Simulation summary

We ran rev-vdW-DF2 on Ni(CH3CH(CH3)NC(CH2)NCH(CH3)CH3) on the Si-terminated NiSi2(111) surface and found that its net Bader charge on the adsorbate is -1.34 e, its work function change on adsorption (one adsorbate per 1.54 nm²) is -0.61 eV and its highest harmonic wavenumber of the adsorbate is 3044 cm-1.

We ran rev-vdW-DF2 on cyclo-C(CHCH)CHCHCHCH adsorbed on Rh(111) and found that its net Bader charge on the adsorbate is -0.38 e, its work function change on adsorption (one adsorbate per 1.01 nm²) is -1.03 eV and its highest harmonic wavenumber of the adsorbate is 3098 cm-1.

We ran rev-vdW-DF2 on CH2NC/Mo(110) and found that its net Bader charge on the adsorbate is -1.32 e, its work function change on adsorption (one adsorbate per 1.12 nm²) is -0.23 eV and its highest harmonic wavenumber of the adsorbate is 3030 cm-1.

When atomic F adsorbed on Ru(0001) precovered with 23.6 B per nm² (1.02 nm² cell) is calculated with rev-vdW-DF2 (remark: the surface itself rearranges; the layer rearranges into a lower form than its reference; the search may have missed a lower arrangement of the layer), the net Bader charge on the adsorbate is -0.83 e, the work function change on adsorption is 0.18 eV and the highest harmonic wavenumber of the adsorbate is 716 cm-1.

When SiF4 on the AlN(0001) surface with 3/4 ML NH2 and 1/4 ML NH3 on the top Al atoms (non-dissociative adsorption, θ = 1.00 nm⁻²) is calculated with r2SCAN+rVV10 (remark: the slab has an unscreened polarization field), the net Bader charge on the adsorbate is -0.04 e and the vacuum level shift on adsorption is 0.40 eV.

We ran rev-vdW-DF2 on HCOO adsorbed on Ir(211) and found that its net Bader charge on the adsorbate is -0.50 e, its work function change on adsorption (one adsorbate per 1.09 nm²) is -0.41 eV and its highest harmonic wavenumber of the adsorbate is 2990 cm-1.

When atomic H adsorbed on Al-terminated θ-CuAl2(001) precovered with 4.1 C2H5 per nm² (slab area 1.46 × 10⁻¹⁴ cm² per cell) is calculated with rev-vdW-DF2 (remark: the surface itself rearranges), the net Bader charge on the adsorbate is -0.80 e, the work function change on adsorption is -0.01 eV and the highest harmonic wavenumber of the adsorbate is 1674 cm-1.

We ran rev-vdW-DF2 on SiFI adsorbed on Ni-terminated δ-Ni2Si(100) (axes b < a < c) (remark: an adsorbate has partly split) and found that its net Bader charge on the adsorbate is 0.23 e, its work function change on adsorption (one adsorbate per 1.05 nm²) is 0.17 eV and its highest harmonic wavenumber of the adsorbate is 826 cm-1.

When CH3CH2CH adsorbed on Si-terminated hexagonal MoSi2(10-11) is calculated with rev-vdW-DF2, the net Bader charge on the adsorbate is -1.17 e, the work function change on adsorption (one adsorbate per 1.07 nm²) is -0.41 eV and the highest harmonic wavenumber of the adsorbate is 3008 cm-1.

We ran r2SCAN+rVV10 on trimethylsiloxy-functionalized α-cristobalite SiO2(101) (2.4 OSiMe3 and 2.4 OH per nm²) with adsorbed HfF4 (non-dissociative adsorption, θ = 0.61 nm⁻²) (remark: distant slab atoms move, so it may depend on the cell's size; one of several forms of this termination) and found that its net Bader charge on the adsorbate is -0.08 e and its vacuum level shift on adsorption is 0.40 eV.

We ran rev-vdW-DF2 on Co(tmeda)(C2H5)Cl adsorbed on Co(0001) (tmeda: tetramethylethylenediamine) (remark: some starts fell apart, so it may be short-lived) and found that its net Bader charge on the adsorbate is -0.28 e, its work function change on adsorption (one adsorbate per 1.33 nm²) is -1.55 eV and its highest harmonic wavenumber of the adsorbate is 3075 cm-1.

We ran r2SCAN+rVV10 on acetic acid adsorbed on hydroxylated bixbyite Y2O3(111), with 3.1 bridging OH per nm² (non-dissociative adsorption, θ = 0.52 nm⁻²) (remark: at best metastable, as a reacted form is lower in r2SCAN+rVV10) and found that its net Bader charge on the adsorbate is -0.28 e and its vacuum level shift on adsorption is 0.24 eV.

When SiHOH/W(110) is calculated with rev-vdW-DF2, the net Bader charge on the adsorbate is -0.37 e, the work function change on adsorption (one adsorbate per 1.14 nm²) is -0.20 eV and the highest harmonic wavenumber of the adsorbate is 3708 cm-1.

When a cyclo[CH(SiH)CHCHCHCH] adsorbate on CsCl-type RuSi(110), Ru/Si-terminated is calculated with rev-vdW-DF2, the net Bader charge on the adsorbate is 0.02 e, the work function change on adsorption (one adsorbate per 0.97 nm²) is -0.81 eV and the highest harmonic wavenumber of the adsorbate is 3101 cm-1.

We ran rev-vdW-DF2 on CHCC adsorbed on the Si-terminated CoSi2(111) surface pre-covered by 8.1 O nm⁻² (slab area 1.12 × 10⁻¹⁴ cm² per cell) (remark: the surface itself rearranges; the layer rearranges into a lower form than its reference; an adsorbed state may be short-lived; the layer has a lower arrangement that the search missed; the search may have missed a lower arrangement of the layer; may include a further rebuilding of the surface) and found that its net Bader charge on the adsorbate is -1.62 e, its work function change on adsorption is -0.14 eV and its highest harmonic wavenumber of the adsorbate is 3060 cm-1.

When C2 adsorbed on Al/Rh-terminated RhAl(110) is calculated with rev-vdW-DF2, the net Bader charge on the adsorbate is -1.48 e, the work function change on adsorption (one adsorbate per 1.01 nm²) is 0.12 eV and the highest harmonic wavenumber of the adsorbate is 1590 cm-1.